First-principles data

Q: What does HSE06 ΔSCF on r2SCAN+rVV10 geometries give for a surface Hf atom (bonded to 6 O, and to Cl of the adsorbate; 1.2 Å below the adsorbate-free surface's top heavy atom; one of 2 alike) beside the adsorbed product of the step HfCl3* → HfCl2* + Cl* (earlier: HfCl4 dissociates at its bond to Cl) on bare, unpassivated (-111) surface of the monoclinic polymorph of HfO2 (areal coverage of 0.76 per square nanometer) (remark: its lab check passed, but had no case like this; the product may have lower forms; less sure for a transition metal in a compound)?
A: The Hf 4f7/2 core-level shift with respect to the substrate line is 0.19 eV.

Task: estimate the r2SCAN+rVV10 result for the Rh(111)/w-Al0.67Sc0.33N(0001)/Rh(111) capacitor in short circuit (thickness 8 cation layers, zigzag-chain ordering of the minority cation, fcc-Rh strained to the film's in-plane lattice, single domain, abrupt interfaces, P pointing from the first layer to the last) (remark: not checked against measurements).
Answer: PDOS of cation plane 1 at the Fermi level 0.030 per eV per cation, PDOS of cation plane 2 at the Fermi level 0.0042 per eV per cation, PDOS of cation plane 3 at the Fermi level 0.00047 per eV per cation, PDOS of cation plane 4 at the Fermi level 0.00011 per eV per cation, PDOS of cation plane 5 at the Fermi level 0.00029 per eV per cation and PDOS of cation plane 6 at the Fermi level 0.0012 per eV per cation

Q: What does CCSD(T) with measured sublimation enthalpies give for the reaction Ir(CH2CHCHCH2)Cp(g) + 9 NH3(g) → Ir(s) + 9 HCN(g) + 29/2 H2(g)?
A: The ΔH_rxn(298 K) is 13.94 eV.

Q: What does r2SCAN-D4//ωB97X-D3(BJ) give for the gas-phase dissociative ionization e⁻ + AsHPh → AsPh⁺ + H + 2 e⁻ (remark: not checked against measurements)?
A: The minimum energy thermochemically required for the reaction at 0 K is 10.64 eV.

Task: estimate the CCSD(T)//ωB97X-D3(BJ) result for the gas-phase dissociative electron attachment e⁻ + SiH2(OEt) → SiH2⁻ + OEt (remark: not checked against measurements; a structure keeps a stray imaginary mode).
Answer: minimum energy thermochemically required for the reaction at 0 K 2.66 eV

Q: What does ωB97M-V//ωB97X-D3(BJ) give for the reaction GaF2⁺(g) → GaF(g) + F⁺(g) (remark: not checked against measurements)?
A: The ΔE_diss(0 K) is 10.99 eV.

Task: estimate the PBEsol on HSE06 geometries result for the model's 8 O atoms bonded to two Al and one Si in the amorphous Al2O3 in a stack of Al2O3 on a 4H-SiC(0001) substrate (remark: atoms' shifts narrowly missed their lab check; one small model of the interface).
Answer: mean initial-state ΔBE(O 1s) relative to the a-Al2O3 interior average -0.02 eV, lowest initial-state O 1s BE shift with respect to the average line position inside the a-Al2O3 -0.36 eV and maximum initial-state O 1s core-level shift relative to the mean line inside the amorphous Al2O3 0.50 eV

Task: estimate the r²SCAN result for Ru substituting for Si at the (131) twin boundary in C54 TiSi2 (substituting on the most open Si site, one solute atom per 0.73 nm², with a the shortest axis and c the longest) (remark: not checked against measurements).
Answer: solute segregation energy, referenced to a substitutional site in bulk TiSi2 (negative values favour segregation) -1.44 eV

Task: estimate the optB88-vdW//rev-vdW-DF2 result for Al(CH3)2ClI adsorbed on the Al-terminated θ-CuAl2(001) surface (remark: the same calculation in rev-vdW-DF2 missed its lab check).
Answer: energy of formation from Al(s), CH4(g), HCl(g), HI(g) and H2(g) -3.16 eV

Q: What does a collision-limit estimate on ωB97M(2)//PBE0-D3(BJ) give for the gas-phase reaction Sn(NH2)2(NMe2)2 → Sn(NH2)2(NMe2) + NMe2 (remark: not checked against measurements)?
A: The upper bound on log10(k∞/s⁻¹) at 200 °C is -7.5, the upper bound on log10(k∞/s⁻¹) at 300 °C is -2.6 and the upper bound on log10(k∞/s⁻¹) at 400 °C is 0.8.

Task: estimate the PBEsol ΔSCF on r2SCAN+rVV10 geometries result for a surface Ga atom (bonded to 4 N; 1.9 Å below the surface's top heavy atom; one of 12 alike) of GaN(0001) with 75% NH2 and 25% NH3 on the top-layer Ga sites (remark: its lab check passed, but had no case like this; the slab has an unscreened polarization field; its calibration, in a metal, may not carry over).
Answer: Ga 2p3/2 core ionization energy (vacuum-level reference, calibrated using one measured peak) 1120.71 eV

Task: estimate the unimolecular rate theory on r2SCAN-D4//PBE0-D3(BJ) result for gaseous Zn(C2H5)Cl (N2 bath gas at 100 Pa, reactant at 10 Pa) (remark: the same calculation in ωB97M-V missed its lab check on main-group rates).
Answer: log10 of the total unimolecular decomposition rate constant in s⁻¹ at 100 °C, one-step channels -16.1, log10 of the total unimolecular decomposition rate constant in s⁻¹ at 200 °C, one-step channels -10.0, log10 of the total unimolecular decomposition rate constant in s⁻¹ at 300 °C, one-step channels -5.9, log10 of the total unimolecular decomposition rate constant in s⁻¹ at 400 °C, one-step channels -3.0 and temperature where the summed rate of all one-step unimolecular decomposition channels equals 0.01 s⁻¹ 440 °C